Simulation summary

Within HSE06, Hg2Zn4S2Te3Se [Cm] (remark: doubtful: it includes the strain energy of another functional's geometry) is found to have a HgZn2SSe2–HgZn2STe2 mixing energy (P3m1 endmembers as reference) of 2.765 meV per atom.